DFT results

Task: estimate the PBEsol result for Al₂GaN₄Y in P4̄2m.
Answer: hole eff. mass (directional harmonic avg.) 1.605 m0

Task: estimate the PBEsol result for 2H-CuInO2 in P63/mmc (-0.8% biaxial strain in the (11-20) plane) (remark: doubtful).
Answer: hole eff. mass (directional harmonic avg.) 2.518 m0

Task: estimate the r2SCAN result for LaNO₂Ti in Pmma (P = 5 GPa).
Answer: hole eff. mass (directional harmonic avg.) 0.490 m0

Task: estimate the LDA result for AlBr₂Cl₂Cu in Cm (uniaxial ε_[010] = +2%, ε_⊥ = 0) (remark: doubtful).
Answer: hole eff. mass (directional harmonic avg.) 2.479 m0

Task: estimate the PBEsol result for MgO₃Zn₂ in R3 (+1.6% equibiaxial strain in (0001)).
Answer: hole eff. mass (directional harmonic avg.) 0.672 m0, strain energy 3.505 meV/atom and average in-plane stress (tensile positive) 3.034 GPa

Q: What does rev-vdW-DF2 give for Hf₃SSe₅ in R3 (-0.5% equibiaxial strain in (0001))?
A: The hole eff. mass (directional harmonic avg.) is 0.256 m0, the strain energy is 0.601 meV/atom and the average in-plane stress (tensile positive) is -0.722 GPa.

Task: estimate the r2SCAN+rVV10 result for monoclinic Ba₂BiO₆Ta (remark: doubtful).
Answer: hole eff. mass (directional harmonic avg.) 0.426 m0

Q: What does GLLB-SC give for ordered ZnSe₀.₅Te₀.₅ in P3m1 (-1.2% [0001] uniaxial strain)?
A: The hole eff. mass (directional harmonic avg.) is 0.295 m0.

Task: estimate the WC result for Al₂P₃Tl in I4̄m2.
Answer: hole eff. mass (directional harmonic avg.) 0.207 m0

Q: What does PBEsol give for AlIn₂N₄Y in Pm?
A: The hole eff. mass (directional harmonic avg.) is 1.525 m0.

Task: estimate the PBE result for ordered Mg₀.₅Zn₀.₅O in P3m1.
Answer: hole eff. mass (directional harmonic avg.) 0.841 m0

Q: What does PBE give for InGa2PAs2 in Imm2 (-3% biaxial strain in the (001) plane, other dimensions held)?
A: The hole eff. mass (directional harmonic avg.) is 0.125 m0.